DFT results

With HSE06 on r2SCAN geometries, we obtain for an O atom (bonded to 2 In, 1 Ga and 1 Zn; 2.76 Å from the defect) at an O vacancy holding one H (charge +1; as H on metal; the missing O was bonded to 2 Ga and 1 Zn; nearest metals Ga at 1.8 Å, Zn at 2.0 Å, Ga at 2.8 Å, In at 2.9 Å and In at 3.4 Å) in a-InGaZnO4 (remark: such values missed their lab check; a learned potential made the glass; includes a lasting rearrangement of the glass; the sign means little, as η is near 1) an oxygen-17 quadrupolar coupling C_Q of -3.17 MHz.